When HgAg2GeSe4 (space group I-4) is calculated with r2SCAN+rVV10, the E_f is -0.23 eV atom⁻¹.
We ran DFT-r2SCAN on ZnHg2O3 (space group Cmc21) and found that its E_f is -0.70 eV atom⁻¹.
We ran DFT-r2SCAN on Ni5Si (space group P4/mmm) (remark: the magnetic order is undecided) and found that its maximum local moment m_max is 0.91 μ_B, its spontaneous magnetization is 0.38 T, its abs((N_↑ − N_↓)/(N_↑ + N_↓)) at EF is 76 % and its FM stabilisation energy against the most favourable competing order is 3 meV per magnetic atom.
We ran DFT-r2SCAN on the InNbNi2 (111) surface (space group Fm-3m) (non-spin-polarized) and found that its work function is 4.57 eV.
We ran r2SCAN+rVV10 on NaGaSe2O8 (space group C2/m) and found that its bulk modulus K is 51 GPa.
We ran DFT-r2SCAN on Cu2Ni3La (space group P6/mmm) and found that its magnetic moment per atom is 0.00 Bohr magnetons per atom.
When the I3Br (01-1) surface (space group P-1) is calculated with r2SCAN+rVV10, the surface energy γ is 0.14 J/m2.
We ran an optimally tuned hybrid (PBE-based, with a spin-orbit correction) on ordered In0.75Ga0.25P (space group P-43m) and found that its computed direct–fundamental bandgap difference (optimally tuned hybrid functional) is 0.00 eV.
We ran DFT-HSE06 on AlZnAsS (space group Pmn21) and found that its computed minimum direct band gap is 2.59 eV and its computed band gap with SOC is 2.55 eV.
We ran DFT-r2SCAN on Ti3CP (space group Cmcm) and found that its volume is 13.0 Å³ per atom.
When Nb4TaBa2O9 (space group P4/mmm) is calculated with DFT-r2SCAN, the E_f is -2.84 eV atom⁻¹.
We ran DFT-r2SCAN on PdMgSr (space group Pnma) and found that its volume is 25.0 Å³ per atom.
When the Hf2C (10-14) surface (space group R-3m) is calculated with DFT-r2SCAN, the surface energy γ is 1.97 J/m2.
When the (100) surface of TiTa6W5 (space group Immm) is calculated with r2SCAN+rVV10, the surface energy γ is 3.24 J/m2.
We ran r2SCAN+rVV10 on Zn2SiS4 (space group I-42m) and found that its E_f is -0.88 eV atom⁻¹.
We ran DFT-r2SCAN on La3Si (space group Pnma) and found that its volume is 32.9 Å³ per atom.